First-principles data

crystal & space group & case & method & result & measured \\
\hline
β-silicon nitride & P6$_{3}$/m & S replacing N (S$_\text{N}$) (site 1 of 2), 1 in every 16 substituted & TPSS & calculated largest energy gap near the Fermi level 3.439 eV; calculated HOMO-LUMO energy gap ΔE$_{HL}$ 0.000 eV & undoped Si3N4 (amorphous): band gap 5.0 eV (approximate value) \\
B2Te5 & I4/m & - & LDA & calculated largest energy gap near the Fermi level 0.650 eV; calculated HOMO-LUMO energy gap ΔE$_{HL}$ 0.650 eV & - \\
Bi3SbTe6 & - & sheet & PBEsol+D3(BJ) & calculated largest energy gap near the Fermi level 0.760 eV; calculated HOMO-LUMO energy gap ΔE$_{HL}$ 0.760 eV & - \\
rutile germanium dioxide & P4$_{2}$/mnm & - & LDA & calculated largest energy gap near the Fermi level 1.631 eV; calculated HOMO-LUMO energy gap ΔE$_{HL}$ 1.631 eV & band gap 4.6 eV (rutile) \\
orthorhombic silicon carbide (SiC) & Imm2 & - & PBE+D3(BJ) & calculated largest energy gap near the Fermi level 0.409 eV; calculated HOMO-LUMO energy gap ΔE$_{HL}$ 0.409 eV & SiC (4H, P63mc): band gap 3.26 eV (indirect) \\
Cu2InAlO4 & R-3m & neutral O vacancy (next to 1 Cu), 32-atom cell & PBEsol & calculated largest energy gap near the Fermi level 1.420 eV; calculated HOMO-LUMO energy gap ΔE$_{HL}$ 1.420 eV & - \\
monoclinic SiGe$_{5}$N$_{8}$ & Pm & neutral vacant N site (Va$_\text{N}$) (site 3 of 8), 28-site supercell & HSEsol & calculated largest energy gap near the Fermi level 1.224 eV; calculated HOMO-LUMO energy gap ΔE$_{HL}$ 0.000 eV & - \\
monoclinic ScInAlN$_{3}$ & Cc & Zn replacing Al (Zn$_\text{Al}$), 1 in every 6 substituted & HSE03 & calculated largest energy gap near the Fermi level 2.292 eV; calculated HOMO-LUMO energy gap ΔE$_{HL}$ 0.575 eV; net spin magnetisation per cell 1 μB; maximum site-projected spin moment 0.394 μB & - \\
orthorhombic perovskite potassium niobate & - & - & PBE & calculated largest energy gap near the Fermi level 2.030 eV; calculated HOMO-LUMO energy gap ΔE$_{HL}$ 2.030 eV & - \\
trigonal Cd$_{3}$Mg$_{3}$SSe$_{5}$ & P3m1 & - & r2SCAN+D3(BJ)-ATM & calculated largest energy gap near the Fermi level 1.732 eV; calculated HOMO-LUMO energy gap ΔE$_{HL}$ 1.732 eV & - \\
rhombohedral MgCdS$_{2}$ & R-3m & - & vdW-DF-cx & calculated largest energy gap near the Fermi level 1.388 eV; calculated HOMO-LUMO energy gap ΔE$_{HL}$ 1.388 eV & - \\
diamond cubic silicon & Fd-3m & neutral Si self-interstitial (Si$_\text{i}$), 54-site supercell & PBE & calculated largest energy gap near the Fermi level 0.499 eV; calculated HOMO-LUMO energy gap ΔE$_{HL}$ 0.000 eV & undoped Si (Fd-3m): band gap 1.1 eV (bulk) \\